Within ωB97M-V with measured sublimation enthalpies, the reaction Cu(hfac)2(g) + 8 HCHO(g) → Cu(s) + 3 C2H2(g) + 12 CO(g) + 12 HF(g) (hfac: hexafluoroacetylacetonate) (remark: this method missed its lab check) is found to have a reaction enthalpy at 298 K of 2.36 eV.
the reaction Ru(acac)2(CO)2(g) + 10/3 O3(g) → Ru(s) + 4 CO2(g) + 8 CO(g) + 7 H2(g) (acac: acetylacetonate) was studied in ωB97M-V with measured sublimation enthalpies (remark: this method missed its lab check), where its reaction enthalpy at 298 K equals -19.92 eV.
the net process consuming one WCl₅(g) and 5/3 (CH₃)₂NNH₂(g) and producing 5/3 CH₃NCH₂(g), 5/6 N₂(g) and 5 HCl(g) per atom of solid W deposited was studied in ωB97M(2) with measured sublimation enthalpies (remark: the same calculation in ωB97M-V missed its lab check), where its reaction enthalpy at 298 K equals 0.36 eV.